r2SCAN+rVV10 predicts that KNbOI₄ (C2) has a density of 4.74 g cm⁻³, a formation energy ΔE_cp relative to the most competing phases of 11 meV atom⁻¹ and an E_coh of 3.67 eV atom⁻¹.